formula & symmetry & case & theory & remark & result \\
\hline
clean W(110) & - & HfCl4 adsorbed on a full inhibitor layer of iodoethane (bound by EtI → C2H4* + I* + ½ H2; 2.7 per nm²), 1.48 nm² of surface per supercell & r2SCAN+rVV10 & not checked against measurements & adsorption energy of the intact molecule, negative when bound -0.56 eV \\
a-HfO$_{2}$ with an OH site density of 6.7 sites/nm² & - & reaction O-H* + Hf(NMe2)4 → O-Hf(NMe2)3* + HNMe2 (Hf(NMe2)4 = tetrakis(dimethylamido)hafnium) at a full inhibitor layer of hexamethyldisilazane (bound by SiMe3(NHSiMe3) + H* → SiC3H9* + SiC3H11N; 2.5 per nm²), less one molecule per cell,, 1.19 nm² of surface per supercell & optB88-vdW//r2SCAN+rVV10 & not checked against measurements; one patch of a glass that a learned potential made; the separated products may be too high & overall energy change of reaction from isolated reactants to isolated products -1.53 eV \\
[Cu(C$_{2}$H$_{4}$NO$_{2}$)$_{2}$]⁻ dissolved in water & - & distorted T-shaped, singlet, ligand bound by 2 amine N and 1 carboxyl O; ligand, in any protonation state: glycinate & B3LYP-D4/C-PCM with no outer waters & - & bond distance d(N–H) for the H with the most positive atomic charge 1.023 angstrom; vibrational zero-point energy 365.4 kJ/mol; copper coordination number (CN) 3 \\
gas-phase dissociative electron attachment e⁻ + TiCp2Cl → TiCpCl⁻ + Cp & - & - & PBE0-D3(BJ)//ωB97X-D3(BJ) & not checked against measurements; a ground state's spin is unsure & thermodynamic energy threshold E$_{thr}$ at 0 K 2.94 eV \\
gaseous SbF2 & - & name: antimony difluoride & PBE0-D3(BJ)//ωB97X-D3(BJ) & not checked against measurements & vertical ionization energy 8.81 eV; adiabatic ionization energy 8.70 eV; vertical electron affinity EA_v 1.18 eV; adiabatic electron affinity (AEA) 1.34 eV; E(neutral) − E(anion) at the anion's equilibrium geometry 1.46 eV \\
solid Al(iPr-amd)3 & - & molecular crystal, space group R3, 1 formula unit per primitive cell, hypothetical packing copied from the In analogue, an ordered model of a disordered crystal & rev-vdW-DF2 & this method missed its lab check on differences between like compounds; melting and decomposition are ignored; this method overstates metal-organics' vapor pressures, on average over tenfold; this functional's sublimation energies depend on the pseudopotentials & log10 vapour pressure (Pa) at 25 °C -6.5; log10 vapour pressure (Pa) at 125 °C -0.2; log10 vapour pressure (Pa) at 175 °C 1.9; log10 vapour pressure (Pa) at 225 °C 3.5; sublimation temperature at 1 Torr vapor pressure 455 K \\
amorphous gallium zinc oxide with an atomic Ga:Zn ratio of 1:5 & - & Zn atom (neighbours O at 1.88, 1.98 and 2.04 Å; H at 1.60 Å; nearest metal Zn at 2.79 Å; 1.6 Å from the defect) at an O vacancy holding one H (charge 0; as H on metal; the missing O was bonded to 4 Zn; nearest metals Zn at 1.7 Å, Zn at 2.1 Å, Zn at 2.2 Å, Zn at 2.7 Å and Ga at 3.2 Å) & HSE06 on r2SCAN geometries & a learned potential made the glass; it may ionize in a larger cell; this form is never the stable one in HSE06 & site-projected s spin magnetisation (PAW sphere) 0.017 electrons; α minus β p-electron population in the atom's PAW sphere 0.016 electrons; l = 2 spin population in the atom's PAW augmentation sphere 0.001 electrons \\
reaction SiH3N(CH3)2* → N(CH3)2* + SiH3* on Si-terminated tetragonal MoSi2(112) precovered with 12.1 O per nm² & - & slab area 1.24 × 10⁻¹⁴ cm² per cell & optB88-vdW//rev-vdW-DF2 & the same calculation in rev-vdW-DF2 missed its lab check on clean surfaces' barriers; the layer has a lower arrangement that the search missed; the surface itself rearranges; may include a further rebuilding of the surface & transition-state energy relative to that on the clean surface, both referenced to the gas phase 0.52 eV \\
reaction Ir(MeCp)(cod)* → Ir(cod)* + (MeCp)* on Ir(111) precovered with 0.6 (MeCp) per nm² & - & 1.61 nm² cell, cod: 1,5-cyclooctadiene & RPBE//rev-vdW-DF2 & the saddle is mainly another motion than the bond's breaking; the reactant is unbound in this method, so this means little & forward barrier E$_{a}$,fwd, referenced to the adsorbed reactant 1.74 eV \\
otherwise hydrogen-terminated Si(110) surface & - & band of the Si-H stretch of SiH bonded to three Si (2 modes per cell) at the reacting site after the step Cl* + H* → HCl(g) (at two bonded surface atoms (Ge-Cl and Ge-H)), computational cell 1.3 nm² in area & rev-vdW-DF2 & not checked against measurements; the product may have lower forms & IR intensity per cell from the dynamic dipole normal to the surface 25 km/mol \\
InP(110) + 4.1 F/nm² (adsorbed on the bare surface) & - & removal of one surface atom as In(g), periodic surface cell, 1.47 nm² in area & RPBE//r2SCAN+rVV10 & not checked against measurements; a rebuilt layer, which a real surface needn't reach; an upper bound & energy of removal at the most favourable site found, using surface ligands where any are needed 4.11 eV \\
hydroxylated wz-ZnO(0001) with 5.6 OH per nm² in bridging positions & - & band of the rock of CH3 bonded to Si (mixed with the antisymmetric Si-C stretch of CH3 bonded to Si; the 2nd highest in wavenumber of 3 such; 2 modes per cell) at the reacting site after the step O-H* + SiMe3(NMe2) → O-SiMe3* + HNMe2, computational cell 1.1 nm² in area & rev-vdW-DF2 & such values missed their lab check in r2SCAN+rVV10; the slab has an unscreened polarization field; the product may have lower forms & intensity-weighted average harmonic wavenumber 728 cm-1 \\
InGaZnO$_{4}$ (IGZO) & P2/m, #10 & V$_{Ga}$, Ga/Zn order: rows, defect charge: -2, electron spin S: 1/2, approx. point group: Cs & DD-PBE0 on HSE06 geometries & this charge is never the stable one; a lower, rearranged state exists; the state is in doubt & total gallium spin population -0.01 electrons; total indium spin population 0.00 electrons; total oxygen spin population 0.99 electrons; total zinc spin population 0.01 electrons \\
C on B's site beside P on N's site in free-standing monolayer h-BN & - & - & r2SCAN+rVV10 & depends on the cell's size; not checked against measurements & formation energy when neutral (from graphite, black P, α-B and N2 gas) 7.57 eV \\
CCC(a) → C2(a) + C(a) on RuSi(110) (CsCl prototype, Ru/Si termination) & - & - & harmonic transition-state theory on optB88-vdW//rev-vdW-DF2 & the same calculation in rev-vdW-DF2 missed its lab check on barriers; the barrier may be too low, as DFT didn't follow the whole path & log10 of the rate constant of the forward reaction in s⁻¹ at 200 °C -5.1; log10 of the rate constant of the forward reaction in s⁻¹ at 300 °C -1.8; log10 of the rate constant of the forward reaction in s⁻¹ at 400 °C 0.5; log10 of the reverse rate coefficient in s⁻¹ per surface site at 300 °C, for unit coverages of the reacting species -1.1 \\
amorphous phase of In-Ga-Zn-O with 5:1:3 cation stoichiometry & - & O atom (neighbours Zn at 1.92 Å (which has 4 O), In at 2.12 Å (6 O), In at 2.17 Å (6 O); 2.61 Å from the defect) at interstitial H (charge -1; as H on metal; nearest metals Zn at 1.7 Å, In at 1.7 Å, Zn at 2.5 Å, In at 3.1 Å and In at 3.3 Å) & r2SCAN ΔSCF & not checked against measurements; a learned potential made the glass; usually not the lowest form at this charge; without the cell's charged background, about 0.2 eV higher per unit of positive charge & core-electron binding energy shift ΔCEBE of O 1s from the O mean in the defect-free film -0.94 eV \\
amorphous indium gallium oxide with an atomic In:Ga ratio of 1:1 & - & O atom (bonded to 2 In and 1 Ga; to 2 In and 2 Ga without the defect; 3.89 Å from the defect) at interstitial H (charge -1; as H on metal; nearest metals Ga at 1.8 Å, In at 2.0 Å, In at 2.7 Å, In at 3.1 Å and In at 3.4 Å) & LAK on r2SCAN geometries & such values missed their lab check; a learned potential made the glass; usually not the lowest form at this charge; includes a lasting rearrangement of the glass; the sign means little, as η is near 1 & ¹⁷O QCC (C_Q) 3.44 MHz \\
gaseous IrCp & - & name: (cyclopentadienyl)iridium & r2SCAN-D4//ωB97X-D3(BJ) & not checked against measurements & vertical ionization energy 6.65 eV; adiabatic ionization energy 6.60 eV; vertical electron affinity EA_v 1.12 eV; adiabatic electron affinity (AEA) 1.21 eV; E(neutral) − E(anion) at the anion's equilibrium geometry 1.48 eV \\
aqueous conversion of C6H9NO6 (singlet, protonated at amine N and carboxyl O ×2) to C6H9NO6 (singlet, closed by a hydrogen bond from an acidic OH to another of its oxygens, protonated at carboxyl O ×3) & - & ligand, in any protonation state: nitrilotriacetate & ωB97M-V/SMD//B3LYP-D4 with no outer waters & not checked against measurements & standard Gibbs free energy change at 25 °C -0.8 kJ/mol \\
wurtzite cadmium selenide & P6$_{3}$mc, #186 & O$_{Se}$ & DD-RSH-CAM & - & sole stable charge state 0.00 e \\
decomposition of adsorbed CCCCC to adsorbed CCCC and adsorbed atomic carbon on Al-terminated Al$_{3}$Ta(110) & - & - & harmonic transition-state theory on RPBE//rev-vdW-DF2 & - & log10 of the rate constant of the forward reaction in s⁻¹ at 200 °C -3.7; log10 of the rate constant of the forward reaction in s⁻¹ at 300 °C -0.9; log10 of the rate constant of the forward reaction in s⁻¹ at 400 °C 1.1; log10 of the reverse rate coefficient in s⁻¹ per surface site at 300 °C, for unit coverages of the reacting species 8.9 \\
gaseous Ru(dmbd)(CO)2 & - & name: dicarbonyl(2,3-dimethylbutadiene)ruthenium & binary-encounter-Bethe (BEB) theory on Hartree-Fock orbitals with an ωB97M-V threshold & not checked against measurements; Hartree-Fock's electronic state may differ from DFT's & total ionization cross section at an incident electron energy of 8 eV 0.0348 Å²; total ionization cross section at an incident electron energy of 10 eV 0.458 Å²; total ionization cross section at an incident electron energy of 12 eV 1.47 Å²; total ionization cross section at an incident electron energy of 15 eV 3.42 Å²; total ionization cross section at an incident electron energy of 20 eV 8.06 Å²; total ionization cross section at an incident electron energy of 30 eV 15.8 Å² \\
lanthanum-doped zinc blende Al$_{0.67}$Sc$_{0.33}$N, 4.17 at.% on the cation sublattice & - & fully relaxed Al$_{30}$Sc$_{16}$La$_{2}$N$_{48}$ supercell, one special quasi-random structure & HSE06 on r2SCAN+rVV10 geometries & this method missed its lab check & calculated bandgap energy (counting any defect levels) 3.54 eV \\
gaseous RuF2⁻ & - & quartet, anion of: ruthenium difluoride & ωB97X-D3(BJ) & - & ruthenium–fluorine distance (centre to ligand) 1.949 angstrom; fluorine–ruthenium–fluorine angle 180 ° \\
amorphous indium zinc oxide with an atomic In:Zn ratio of 1:3 & - & O atom (bonded to 1 In and 2 Zn; 1.50 Å from the defect) at interstitial H (charge -1; as a hydroxyl; nearest metals Zn at 2.3 Å, Zn at 2.4 Å, In at 2.7 Å, Zn at 2.7 Å and Zn at 2.8 Å) & HSE06 on r2SCAN geometries & such values missed their lab check; a learned potential made the glass; it may ionize in a larger cell; metals trap two of the electrons, and in HSE06 such forms are almost never as stable as charge +1 & ¹⁷O QCC (C_Q) 4.20 MHz \\
In (indium) & I4/mmm, #139 & body-centred tetragonal structure, in tension along [001], other stresses relaxed & r2SCAN & not checked against measurements; in r2SCAN the structure is unstable, or nearly so, even before it's strained; earlier instabilities weren't tested & engineering strain corresponding to the ideal tensile strength 40 % \\
Ru(dmbd)(CO)3 adsorbed on Ru(0001) precovered with 1.3 dmbd per nm² & - & 1.59 nm² cell, dmbd: 2,3-dimethylbutadiene & r2SCAN+rVV10//rev-vdW-DF2 & the same calculation in rev-vdW-DF2 missed its lab check on clean surfaces; a ligand is bound by another atom than usual & surface binding energy of the adsorbate, E$_{b}$ (negative if bound) -4.31 eV \\
O-site F in amorphous In-Zn mixed oxide ([In]:[Zn] = 1:2) & - & on the site of a host O formerly bound to In (2.11 Å), In (2.13 Å), In (2.26 Å) and In (2.32 Å) & HISS & a learned potential made the glass; not checked against measurements; one site in one model; includes a lasting rearrangement of the glass & energy of reaction of ½F$_{2}$ with the oxygen vacancy of charge 0 to give a filled site of charge +1 (Fermi level at the bottom of the conduction band, negative if energetically favourable) -4.26 eV; energy of reaction of ½F$_{2}$ with the oxygen vacancy of charge +2 to give a filled site of charge +1 (Fermi level at the bottom of the conduction band, negative if energetically favourable) -5.28 eV \\
Si$_{28}$B$_{6}$P$_{4}$O$_{75}$ model of BPSG with three B and two P for every 14 Si & - & reaction Si-O + HF → Si-F + H-O of one molecule with one Si-O bond, post-reaction structure for a 1.61 Å scissile bond chosen as representative, where the attacked silicon had 4 O ligands and the leaving oxygen bound 2 Si at 137° to the bond & r2SCAN+rVV10 & the glass is a bond-switching model & net Bader charge of the silicon atom under attack 3.27 e; Bader effective charge of the departing O atom -1.45 e; Bader charge of the molecule-derived F -0.85 e; Bader charge of the transferred hydrogen 0.65 e \\
W(110)/a-Al$_{2}$O$_{3}$/W(110) stack with 6.2 extra O atoms per nm² & - & Al atom (bonded to 4 O at 1.69 to 1.81 Å; 5.4 Å into the amorphous Al2O3 from the electrode's outer plane) in a stack & r2SCAN & one small model of the interface; the stack has a lower, rebuilt form & Bader charge on Al in the ground state 2.57 e; screening charge (electrons gained) on the core-hole atom in bands within roughly 1 eV of E$_{F}$ 0.01 \\
amorphous phase of In-Ga-Zn-O with 4:2:3 cation stoichiometry & - & O atom (bonded to 4 In; 3.91 Å from the defect) at interstitial H (charge -1; as H on metal; nearest metals In at 2.0 Å, In at 2.0 Å, In at 2.3 Å, Zn at 3.0 Å and Zn at 3.0 Å) & LAK on r2SCAN geometries & such values missed their lab check; a learned potential made the glass; usually not the lowest form at this charge; includes a lasting rearrangement of the glass & ¹⁷O QCC (C_Q) 2.10 MHz \\
the gas-phase dissociation SbEtCl2 → SbCl2 + C2H5 & - & - & PBE0-D3(BJ)//ωB97X-D3(BJ) & not checked against measurements & bond dissociation energy at 0 K 2.33 eV \\